- 3R-copper indium oxide, under biaxial strain of -2% in the (0001) plane: PET-OMat-S (machine-learned potential) strain energy Es 6.401 meV atom⁻¹, mean in-plane normal stress in the tension-positive convention -3.675 GPa
- boron nitride (space group P-6m2), +3% biaxial (0001) strain at constant perpendicular cell length: rev-vdW-DF2 strain energy Es 49.62 meV atom⁻¹, mean in-plane normal stress in the tension-positive convention 28.29 GPa
- W2TeO9 (space group P4/mmm), -1% biaxial strain in the (001) plane: r²SCAN strain energy Es 6.351 meV atom⁻¹, mean in-plane normal stress in the tension-positive convention -7.207 GPa
- ScAlN2 (space group Pna21), -0.75% biaxial strain in the (100) plane: SevenNet-0 (machine-learned potential) (remark: doubtful: it relaxed to a cell whose proportions differ from the given one's by over 8%) strain energy Es 0.931 meV atom⁻¹, mean in-plane normal stress in the tension-positive convention -1.599 GPa
- Cu2InGaO4 (space group P-3m1), +3.38% shear strain between [1-100] and [0001]: SevenNet-l3i5 (machine-learned potential) strain energy Es 1.209 meV atom⁻¹, shear stress σs 0.895 GPa
- Cd2TeSe (space group P-4m2), under biaxial strain of -2.4% in the (110) plane: PET-OMat-S (machine-learned potential) strain energy Es 5.027 meV atom⁻¹, mean in-plane normal stress in the tension-positive convention -1.017 GPa
- bismuth antimonide (space group R3m), under biaxial strain of +4.5% in the (11-20) plane: r²SCAN strain energy Es 24.33 meV atom⁻¹, mean in-plane normal stress in the tension-positive convention 2.302 GPa
- Pt5NiGe2Si2 (space group Cm), -3% biaxial (001) strain at constant perpendicular cell length: PBE (remark: doubtful: it includes the strain energy of another functional's geometry) strain energy Es 111.3 meV atom⁻¹